Simulation summary

formula  symmetry  theory  result  observed
Co2V2O7  C2/c  r2SCAN+U  maximum local moment m_max 2.53 μB; Js 0.00 T; magnetic energy difference ΔE = E_other − EFM (lowest-energy other order) -3.5 meV per magnetic atom  -
CrAs  P63/mmc  PBE  maximum local moment m_max 2.39 μB; Js 0.00 T; spin polarization ratio at the Fermi energy (absolute value) 0.0 %; magnetic energy difference ΔE = E_other − EFM (lowest-energy other order) -40 meV per magnetic atom  CrAs (MnP type, Pnma): ordered moment = 1.7 μB (for Cr); CrAs (zincblende, F-43m): saturation magnetisation = 0.704 T